DFT results

formula  symmetry  system  functional  single-grain lattice thermal conductivity κl (a axis, 100 nm grain) [W/m·K]  κL ∥ b (within one 100 nm grain) [W/m·K]  κL ∥ c (within one 100 nm grain) [W/m·K]
Sc2O2(SeO3)  P21/c  at 600 K  r2SCAN  1.8  2.0  1.8
CrPS4 (chromium thiophosphate)  #2  calculated at 600 K  r2SCAN+rVV10  6.8  0.59  0.74
Sc2VTe4  #8  calculated at 300 K  r2SCAN+rVV10  2.2  3.7  2.0
SrTiO3 (strontium titanate)  #11  calculated at 300 K  r2SCAN  3.1  5.7  2.3